Simulation summary

Formula & Symmetry & System & Method & Remark & Result \\
\hline
clean Ru(0001) & - & surface Ru atom (bonded to 9 Ru, and to 2 C of the adsorbate; level with the adsorbate-free surface's top heavy atom; one of 2 alike) beside the adsorbed product of the step RuCp2 → C10H9Ru* + H* (RuCp2 dissociates at a C-H bond of a ring), adsorbate coverage of 0.99 per nm² & PBEsol ΔSCF on r2SCAN+rVV10 geometries & its lab check passed, but had no case like this; the product may have lower forms & Ru 3d5/2 XPS peak position on a Fermi-referenced binding-energy scale calibrated with one measured line 279.77 eV; ruthenium 3d5/2 core-electron binding energy shift (ΔCEBE) from the same level in the substrate -0.22 eV \\
amorphous InGaZnO4 of low density (4.75 g/cm³) & - & H atom (of a hydroxyl; nearest O at 0.969 and 2.69 Å; its O has Ga at 1.96 Å (which has 4 O), In at 2.23 Å (5 O), Zn at 2.25 Å (4 O)) at interstitial H (charge -1; as a hydroxyl; nearest metals Ga at 2.4 Å, Zn at 2.6 Å, In at 2.6 Å, Ga at 3.0 Å and Ga at 3.1 Å) & LAK on r2SCAN geometries & such values missed their lab check, which had only other elements; a learned potential made the glass; metals trap two of the electrons, and in HSE06 such forms are almost never as stable as charge +1; includes a lasting rearrangement of the glass & ²H quadrupole coupling constant C_Q 0.293 MHz; asymmetry η$_Q$ of the quadrupole coupling tensor 0.07 \\
clean C54-TiSi$_2$(001) & - & C atom (in C8H21N2Si; bonded to 3 H and C; one of 6 alike) of reacted SiH2(NHtBu)2 (split into C8H21N2Si (on Si and Ti) and H (on Si)), adsorbate coverage of 0.64 per nm² & PBEsol ΔSCF on r2SCAN+rVV10 geometries & not checked against measurements; the thin slab distorts; the surface is metastable, as it has a lower form; other products may be lower; the hole is probably overscreened in this small cell & core-level C 1s binding-energy shift (relative to C bonded to 3 H and C in gaseous SiH2(NHtBu)2, after adding the adsorbate-free surface's work function) -1.14 eV \\
unsupported 3-cation-layer Hf$_{0.5}$Zr$_{0.5}$O$_2$ (011) slab cleaved from the antipolar Pbca phase & - & indexed with a = 10.0 Å, b = 5.2 Å, c = 5.1 Å, alternating Hf/Zr layers, no adsorbates & r2SCAN+rVV10 & not checked against measurements; the film left that phase as it relaxed, and what it became depends on the search & surface excess energy per unit area relative to the parent crystal, averaged over both sides 1.743 J m-2; energy measured from that of the bulk P21/c monoclinic structure 1345.3 meV per cation; absolute value of the vacuum-level discontinuity across the film 0.63 eV \\
the gas-phase dissociative ionization e⁻ + SiF → Si + F⁺ + 2 e⁻ & - & - & B2GP-PLYP-D3(BJ)//ωB97X-D3(BJ) & not checked against measurements & 0 K thermochemical limit for the reaction 23.40 eV \\
single aluminum adatom on a bare RuAl(110) surface & - & - & transition-state theory on rev-vdW-DF2 & the same calculation in r2SCAN+rVV10 missed its lab check on barriers & single-path hopping rate in the most favorable direction at 25 °C 4.7 s⁻¹; single-path hopping rate in the most favorable direction at 100 °C 1500 s⁻¹; single-path hopping rate in the most favorable direction at 250 °C 1.1e+06 s⁻¹; single-path hopping rate in the most favorable direction at 400 °C 4.4e+07 s⁻¹ \\
silicon–carbon bond scission by the OH⁻ ion in water for SiC or SiCO modeled as the cluster Si(OH)F$_2$-CH$_2$SiH$_3$ & - & with 3 extra explicit water molecules and 1 M etchant, via an associative route & ωB97M-V/SMD//B3LYP-D4 & this method missed its lab check & electronic energy of the entrance-channel complex relative to the separated-reactant asymptote -100.4 kJ mol⁻¹; E$_{el}$(TS1) − E$_{el}$(separated reactants) for Si–O bond formation with 2 H transfers -42.5 kJ mol⁻¹; ΔE$_{elec}$ of the intermediate (adduct) vs. separated reactants -118.0 kJ mol⁻¹; electronic energy of TS2 (Si-C bond cleavage and H transfer) relative to the separated reactants 25.0 kJ mol⁻¹; ΔE$_{elec}$ of the product complex vs. separated reactants -176.4 kJ mol⁻¹ \\
amorphous In-Zn oxide (In:Zn = 1:3) & - & O atom (bonded to 1 In and 4 Zn; to 1 In and 3 Zn without the defect; 3.47 Å from the defect) at an O vacancy (charge 0; the missing O was bonded to 2 In and 2 Zn; nearest metals In at 1.4 Å, Zn at 2.1 Å, In at 2.7 Å, Zn at 3.2 Å and Zn at 3.3 Å) & r²SCAN & not checked against measurements; a learned potential made the glass; includes a lasting rearrangement of the glass; with the core hole its sign may differ & initial-state O 1s core-level binding energy shift relative to the O average in the defect-free film 0.13 eV; ΔE$_B$(O 1s, initial state) with respect to the same site in the defect-free cell -0.17 eV \\
gaseous Cu(OAc)2⁺ & - & singlet, cation of: bis(acetato)copper & r2SCAN-D4//ωB97X-D3(BJ) & - & relative electronic energy of the triplet (singlet = 0) 1.33 eV \\
Y3WB7 & Cmcm & r2SCAN structure, axes a < c < b & LAK + Boltzmann transport with a constant mean free path & the same calculation in r2SCAN missed its lab check & initial slope dρ_H/dB of the ordinary Hall resistivity for B ∥ a at 295 K (negative if electron-like) -33.0 ×10⁻¹⁰ m³/C; ordinary low-field Hall coefficient R$_H$ for B ∥ b at 295 K (negative for electrons) -68.3 ×10⁻¹⁰ m³/C; low-field ordinary R$_H$ (295 K, H ∥ c) -5.74 ×10⁻¹⁰ m³/C; directional mean of the ordinary Hall coefficient for ω$_{cτ}$ ≪ 1 at 295 K (R$_H$ < 0 for electrons) -35.7 ×10⁻¹⁰ m³/C \\
the gas-phase dissociative ionization e⁻ + GaF3(C2H4) → GaF2(C2H4)⁺ + F + 2 e⁻ & - & - & CCSD(T)//ωB97X-D3(BJ) & not checked against measurements & 0 K thermochemical limit for the reaction 13.02 eV \\
amorphous Y2Si2O7 & - & reaction Y-O + HF → Y-F + H-O of one molecule with one Y-O bond, at one 2.19 Å bond picked as typical, with the attacked Y bonded to 7 O, and the leaving O to 1 Si and 2 Y at angles of 97° and 123° to the bond & PBE0-D3(BJ) on r2SCAN+rVV10 geometries & a learned potential made the glass; the molecule falls apart with no barrier; the attacked bond doesn't fully break & calculated HOMO–LUMO gap of the product cell at Γ 6.70 eV \\
bare Cu(111) & - & reaction SiMe3(NMe2) → SiMe3* + NMe2* (SiMe3(NMe2) = (dimethylamino)trimethylsilane), 0.88 nm² cell & optB88-vdW//r2SCAN+rVV10 & r2SCAN+rVV10 missed its lab check on barriers & activation barrier from the adsorbed state 1.89 eV; saddle-point energy relative to the isolated reactants 1.08 eV \\
Al(C2H5)(EtCp) adsorbed on Al/Co-terminated CoAl(110) & - & - & r2SCAN+rVV10//rev-vdW-DF2 & the same calculation in rev-vdW-DF2 missed its lab check; the program warned about an electronic state; the slab's lower magnetic state isn't used & reaction energy of formation from solid aluminum, gaseous CH$_4$ and gaseous H$_2$ 5.93 eV \\
a-Si$_2$N$_2$O surface with 1.7 NH$_2$ nm⁻², 3.4 OH nm⁻² and 3.4 NH nm⁻² & - & reaction N-H* + HfCl4 → N-HfCl3* + HCl, 1.18 nm² supercell & ωB97M-V//r2SCAN+rVV10 & not checked against measurements; its edge-sharing tetrahedra may be unusually reactive; one patch of a glass that a learned potential made; the slab has a lower form & reaction energy with the products still adsorbed, referenced to the separated reactants -0.65 eV; reaction energy from the separated reactants to the separated products -0.26 eV; byproduct desorption energy, E$_{des}$ 0.39 eV \\
wurtzite-type AlN with chromium substituted on 8.33% of the cation sites & - & fully relaxed Al$_{44}$Cr$_4$N$_{48}$ supercell, one special quasi-random structure & r²SCAN & the same calculation in r2SCAN+rVV10 missed its lab check; the cell is held, and may deform if free & basal-plane high-frequency permittivity ε$_∞$,11, 3 ∥ c 4.72; electronic dielectric constant along [0001] 5.01 \\
Si-Si scission by HF(aq) (Si model cluster: Si(SiH$_3$)$_2$(OH)-SiH$_3$) & - & with 2 extra explicit water molecules and 1 M etchant, via an associative route & r2SCAN-D4/SMD//B3LYP-D4 & this method missed its lab check; the change with temperature is unreliable & common logarithm of the transition-state theory (TST) rate per bond per second in 1 molar etchant at 80 °C -3.8 \\
breakdown of CCHCHCCHC* into CCHCHC* and CHC* on an Rh(111) surface carrying a preadsorbed O layer of 6.0 atoms per nm² & - & surface cell area 1.01 nm² & optB88-vdW//rev-vdW-DF2 & not checked against measurements & surface reaction energy ΔE, each adsorbate in its own cell 0.98 eV \\
solid Cu4(C3H5O2)3(O2CCF3) (C3H5O2 has SMILES CCC(=O)[O-]) & - & type: molecular crystal, space group: P$\bar{1}$, Z (primitive): 2, model: ordered (actual crystal disordered) & r2SCAN+rVV10//rev-vdW-DF2 & the same calculation in rev-vdW-DF2 missed its lab check on differences between like compounds & sublimation energy excluding zero-point and thermal contributions 215.8 kJ mol⁻¹; heat of sublimation at 298 K (approximated as static energy − 2RT) 210.8 kJ mol⁻¹ \\
the gas-phase ligand exchange RuF5 + SiH2Cl2 → RuClF4 + SiH2ClF & - & - & ωB97X-D3(BJ) & - & ΔS$_{rxn}$ at 298 K and 1 bar 2.3 J/(mol K); reaction zero-point energy change ΔE$_{ZPE}$ 0.7 kJ mol⁻¹ \\
bromellite (beryllia) & - & H-on-O substitution (H$_{O}$), charge state +1, free-carrier scattering neglected, defect concentration 1 × 10²⁰ cm⁻³ & r2SCAN + T-matrix and Boltzmann transport & this method missed its lab check on dopants that give free carriers & average phonon-defect scattering rate at 3 THz due to the mass difference only 0.12 ns⁻¹; average phonon-defect scattering rate at 4 THz due to the mass difference only 0.36 ns⁻¹; average phonon-defect scattering rate at 6 THz due to the mass difference only 1.6 ns⁻¹; average phonon-defect scattering rate at 8 THz due to the mass difference only 4.3 ns⁻¹; average phonon-defect scattering rate at 12 THz due to the mass difference only 25 ns⁻¹; average phonon-defect scattering rate at 16 THz due to the mass difference only 46 ns⁻¹ \\
ZrO$_2$ (polar orthorhombic, Pca2_1) co-doped with La on 3.12% and Al on 3.12% of cation sites, with charge-compensating vacancies on 1.56% of the O sublattice & - & no applied stress, one quasirandom Zr$_{30}$LaAlO$_{63}$ supercell, single-domain homogeneous reversal, Pbcm-mediated, O crossing from one side of the cation planes to the other & GGA-PBEsol & the same calculation in r2SCAN+rVV10 missed its lab check; real films switch at far lower fields & intrinsic coercive field for forward switching, from the steepest slope of the energy path 15.7 MV/cm; homogeneous-switching coercive field from the path's steepest slope, backward 13.2 MV/cm \\
the gas-phase dissociative ionization e⁻ + AlCl2(OMe) → AlCl2⁺ + OCH3 + 2 e⁻ & - & - & B2GP-PLYP-D3(BJ)//ωB97X-D3(BJ) & not checked against measurements & 0 K thermochemical limit for the reaction 12.66 eV \\
ordered Ga$_{0.125}$Al$_{0.875}$N & Cm & Na interstitial defect (Na$_{i}$), chemically ordered alloy & DD-RSH-CAM & - & nearest-neighbour distance d$_{NN}$ of Na (neighbour: N), charge +1 2.09 Å \\